DFT results

With GGA-PBEsol, we obtain for RbKZn$_{2}$P$_{2}$ [#164] a directional harmonic mean hole mass ⟨1/m$_{h}$*⟩⁻¹ of 0.184 m0, a G$_{VRH}$ of 28.29 GPa, a modulus of elasticity (Hill average) of 68.76 GPa, a stiffness matrix element C11 of 117.6 GPa and a stiffness matrix element C12 of 32.93 GPa.
Calculations on Y$_{2}$OS$_{2}$ [#72] with GGA-PBEsol yield a directional harmonic mean hole mass ⟨1/m$_{h}$*⟩⁻¹ of 0.454 m0, a G$_{VRH}$ of 43.72 GPa, a modulus of elasticity (Hill average) of 114.4 GPa, a maximum zone-centre phonon frequency ω$_{max}$ of the modelled cell of 545.3 1/cm, a Poisson's ratio (Hill) of 0.308 and a longitudinal sound speed in the polycrystalline material of 5.887 km s⁻¹.
Calculations on Sr$_{3}$PCl$_{3}$ [#221] with GGA-PBEsol yield a directional harmonic mean hole mass ⟨1/m$_{h}$*⟩⁻¹ of 0.394 m0, a G$_{VRH}$ of 23.62 GPa, a modulus of elasticity (Hill average) of 58.51 GPa, a stiffness matrix element C11 of 91.12 GPa and a stiffness matrix element C12 of 10.38 GPa.
Calculations on Hf$_{2}$TiS$_{3}$Se$_{3}$ [#156] with SCAN yield a directional harmonic mean hole mass ⟨1/m$_{h}$*⟩⁻¹ of 0.223 m0.
With r²SCAN, we obtain for In3AlP3Bi [R3m] a directional harmonic mean hole mass ⟨1/m$_{h}$*⟩⁻¹ of 0.117 m0.
With GGA-PBEsol, we obtain for RbAgS [#187] (remark: doubtful: the gap is so narrow that the bands may be inverted) a directional harmonic mean hole mass ⟨1/m$_{h}$*⟩⁻¹ of 0.349 m0.
Calculations on Zn3CdBi2P2N8 [P1] with HISS (remark: doubtful) yield a directional harmonic mean hole mass ⟨1/m$_{h}$*⟩⁻¹ of 0.521 m0.
Calculations on LiScAlBiO$_{6}$ [#146] with GGA-PBEsol yield a directional harmonic mean hole mass ⟨1/m$_{h}$*⟩⁻¹ of 3.542 m0, a G$_{VRH}$ of 71.69 GPa, a modulus of elasticity (Hill average) of 182.8 GPa, a stiffness matrix element C11 of 237.2 GPa, a stiffness matrix element C12 of 97.91 GPa and a stiffness matrix element C13 of 75.78 GPa.
With r2SCAN+D3(BJ)-ATM, we obtain for CsTaOBr₂Cl₂ [C2, No. 5] (remark: doubtful) a directional harmonic mean hole mass ⟨1/m$_{h}$*⟩⁻¹ of 1.369 m0.
With HSE, we obtain for Cs$_{4}$TeSe [#123] (remark: doubtful) a directional harmonic mean hole mass ⟨1/m$_{h}$*⟩⁻¹ of 2.126 m0.
With r2SCAN+D3(BJ), we obtain for Mg$_{5}$ZnSe$_{6}$ [#8] a directional harmonic mean hole mass ⟨1/m$_{h}$*⟩⁻¹ of 0.553 m0 and an enthalpy of mixing ΔH$_{mix}$ from the R3m end members MgSe and ZnSe of 8.755 meV/atom.
With BEEF-vdW, we obtain for LiIn2AsTe2 [I-4m2] a directional harmonic mean hole mass ⟨1/m$_{h}$*⟩⁻¹ of 0.192 m0, a G$_{VRH}$ of 14.28 GPa, a modulus of elasticity (Hill average) of 36.90 GPa, a stiffness matrix element C11 of 58.71 GPa and a stiffness matrix element C12 of 11.91 GPa.